First-principles data

formula, system, method, remark, "initial-state Se 3d core-level shift (CLS) in binding energy vs. pristine bulk, mean over 6 atoms 2.5 Å from the defect centre [eV]", "initial-state W 4f core-level shift (CLS) in binding energy vs. pristine bulk, mean over 6 atoms 3.3 Å from the defect centre [eV]", "initial-state Se 3d core-level shift (CLS) in binding energy vs. pristine bulk, mean over 3 atoms 4.1 Å from the defect centre [eV]"
2H-WSe₂, "rhenium dopant on a tungsten site, 2H, expt. lattice, +1 charge state", DFT-r2SCAN, "such values missed their lab check, which had only other elements", 0.62, 0.46, 0.36